{"formula": "Ni2MnF6", "sg": "No. 136", "xc": "r2SCAN+U", "volume [Å3/atom]": 11.8}
{"formula": "Sc3RhO6", "sg": "No. 146", "xc": "r2SCAN+rVV10", "volume [Å3/atom]": 11.3}
{"formula": "Ta2NbFe4Al", "sg": "No. 123", "xc": "r²SCAN", "volume [Å3/atom]": 13.8}
{"formula": "K2Ba3Nb2Re2O13", "sg": "No. 63", "xc": "r²SCAN", "volume [Å3/atom]": 13.8}